Calculated properties

rSCAN run on In2AlGa3P4Sb2 in Cm (remark: doubtful: it includes the strain energy of another functional's geometry) finished: ΔH_mix relative to InGa2P2Sb (Cm) and InAl2P2Sb (Cm) = 11.91 meV per atom